Computed values

Compound, Space group, Case, Functional, Remark, Defect formation energy [eV]
hexagonal Zr4AuSnC2, "P-6m2, #187", "Va_{Zr} (q = 0) (site 2 of 2), pure-element reservoirs, 32-atom supercell", r2SCAN, -, 4.29
orthorhombic ScCuSnS3, "Cmc21, #36", "Va_{Sn} (q = 0), pure-element reservoirs, 36-atom supercell", LDA, doubtful: it includes the strain energy of another functional's geometry, 1.44
monoclinic Ta2NbMoCo12, "C2, #5", "Va_{Co} (q = 0) (site 3 of 6), pure-element reservoirs, 32-atom supercell", HSE06, doubtful: it includes the strain energy of another functional's geometry, 1.26
monoclinic Ga6AlBAs8, "Pm, #6", "As_{Al} (q = 0), pure-element reservoirs, 64-atom supercell", r2SCAN+D3(BJ), doubtful, 2.97